monoclinic HfO2 (P2_1/c, no. 14), Si incorporated on the Hf sublattice next to an O self-interstitial, charge -1, spin 1/2, about C1 symmetry, nucleus: O with 1 Si at 1.63 Å and 1 Hf at 2.23 Å, part of the defect, 1.98 Å from the atom with the most spin / r2SCAN on HSE06 geometries (remark: this charge is never the stable one; in a test radical the isotropic part was over 25% off the all-electron value) / isotropic ¹⁷O hyperfine coupling a -109 MHz / axial ¹⁷O hyperfine coupling b (A∥ = a + 2b) -77.4 MHz